First-principles data

## gas-phase dissociation MoMe2⁺ → MoMe + CH3⁺
ωB97M-V//ωB97X-D3(BJ) results
remark: not checked against measurements
dissociation energy (T = 0 K): 4.78 eV

## gas-phase dissociation ZrEtCl2⁻ (rearranged) → ZrEtCl + Cl⁻
ωB97M-V//ωB97X-D3(BJ) results
remark: not checked against measurements; a ground state's spin is unsure
dissociation energy (T = 0 K): 2.81 eV

## the gas-phase dissociation GaMe2(OSiMe3)⁺ → GaMe(OSiMe3) + CH3⁺
ωB97M-V//ωB97X-D3(BJ) results
remark: not checked against measurements
dissociation energy (T = 0 K): 4.23 eV

## Ni(OH)⁻ + F dissociation channel of isolated NiF(OH)⁻
ωB97M-V//ωB97X-D3(BJ) results
remark: not checked against measurements; a ground state's spin is unsure
dissociation energy (T = 0 K): 5.99 eV

## gas-phase dissociation SiF2(OiPr)⁻ → SiF(OiPr) + F⁻
ωB97M-V//ωB97X-D3(BJ) results
remark: not checked against measurements
dissociation energy (T = 0 K): 3.16 eV

## gas-phase dissociation Co(MeCp)(CO)⁻ → Co(CO)⁻ + MeCp
ωB97M-V//ωB97X-D3(BJ) results
remark: not checked against measurements; spin-contaminated
dissociation energy (T = 0 K): 3.92 eV

## gas-phase dissociation CF3Cl⁻ (much stretched) → CF2Cl⁻ + F
ωB97M-V//ωB97X-D3(BJ) results
remark: not checked against measurements
dissociation energy (T = 0 K): 3.56 eV

## gas-phase reaction MoCl(NH<sub>2</sub>)⁻ → MoCl + NH<sub>2</sub>⁻
ωB97M-V//ωB97X-D3(BJ) results
remark: not checked against measurements; a ground state's spin is unsure
dissociation energy (T = 0 K): 3.82 eV

## the gas-phase dissociation Se(NEtMe)(OH)⁻ → Se(NEtMe)⁻ + OH
ωB97M-V//ωB97X-D3(BJ) results
remark: not checked against measurements
dissociation energy (T = 0 K): 1.36 eV

## reaction MoO(OH)<sub>2</sub>⁺(g) → Mo(OH)<sub>2</sub>(g) + O⁺(g)
ωB97M-V//ωB97X-D3(BJ) results
remark: not checked against measurements
dissociation energy (T = 0 K): 12.41 eV

## gas-phase dissociation Rh(thd)⁺ → Rh + thd⁺ (rearranged), thd: 2,2,6,6-tetramethyl-3,5-heptanedionato
ωB97M-V//ωB97X-D3(BJ) results
remark: not checked against measurements; a ground state's spin is unsure; an atom's spin-orbit lowering may be too small
dissociation energy (T = 0 K): 2.76 eV

## gas-phase dissociation GeCl3(NEt2)⁻ → GeCl3⁻ + NEt2
ωB97M-V//ωB97X-D3(BJ) results
remark: not checked against measurements
dissociation energy (T = 0 K): 0.56 eV

## dissociation of TiCl<sub>2</sub>(OH)<sub>2</sub>⁺ into TiCl<sub>2</sub>(OH)⁺ and OH in the gas phase
ωB97M-V//ωB97X-D3(BJ) results
remark: not checked against measurements
dissociation energy (T = 0 K): 2.34 eV

## reaction GaCl<sub>2</sub>Br⁺(g) → GaCl<sub>2</sub>⁺(g) + Br(g)
ωB97M-V//ωB97X-D3(BJ) results
remark: not checked against measurements
dissociation energy (T = 0 K): 0.78 eV

## reaction ZrHCl⁺(g) → ZrCl(g) + H⁺(g)
ωB97M-V//ωB97X-D3(BJ) results
remark: not checked against measurements; a ground state's spin is unsure
dissociation energy (T = 0 K): 9.57 eV

## Ti(O)H⁻ + H dissociation channel of isolated Ti(O)H<sub>2</sub>⁻
ωB97M-V//ωB97X-D3(BJ) results
remark: not checked against measurements
dissociation energy (T = 0 K): 3.32 eV

## Mo(CO)5⁺ + PF3 dissociation channel of isolated Mo(CO)5(PF3)⁺
ωB97M-V//ωB97X-D3(BJ) results
remark: not checked against measurements; far from the other functionals
dissociation energy (T = 0 K): 1.40 eV

## the gas-phase dissociation ZrCl4(AsH3)⁻ → ZrCl3(AsH3)⁻ + Cl
ωB97M-V//ωB97X-D3(BJ) results
remark: not checked against measurements
dissociation energy (T = 0 K): 5.00 eV

## reaction Al(O)H⁺(g) → AlO(g) + H⁺(g)
ωB97M-V//ωB97X-D3(BJ) results
remark: not checked against measurements
dissociation energy (T = 0 K): 6.90 eV

## gas-phase dissociation TeHEt⁻ (in loosely held pieces) → TeEt + H⁻
ωB97M-V//ωB97X-D3(BJ) results
remark: not checked against measurements
dissociation energy (T = 0 K): 1.93 eV

## reaction NOI⁺(g) → NO⁺(g) + I(g)
ωB97M-V//ωB97X-D3(BJ) results
remark: not checked against measurements
dissociation energy (T = 0 K): 0.77 eV

## reaction Fe(CO)(NO)⁺(g) → Fe(CO)(g) + NO⁺(g)
ωB97M-V//ωB97X-D3(BJ) results
remark: not checked against measurements; the double hybrid and the other functionals disagree; a ground state's spin is unsure; spin-contaminated
dissociation energy (T = 0 K): 4.52 eV

## the gas-phase dissociation LaCl3(AsH3)⁻ → LaCl2(AsH3) + Cl⁻
ωB97M-V//ωB97X-D3(BJ) results
remark: not checked against measurements
dissociation energy (T = 0 K): 3.00 eV

## the gas-phase dissociation YCl2(NHMe)⁻ → YCl(NHMe) + Cl⁻
ωB97M-V//ωB97X-D3(BJ) results
remark: not checked against measurements
dissociation energy (T = 0 K): 2.78 eV